Computed values

hexagonal Ga3 U2 Zn1 in P6₃/mmc | derived from the RPA on the volume (on r2SCAN's orbitals) | mass density ρ within the random phase approximation (RPA): 11.59 g/cm^3
monoclinic F36 Fe5 K1 Ti5 in P2/m | r2SCAN+U | ΔH_f: -3.13 eV per atom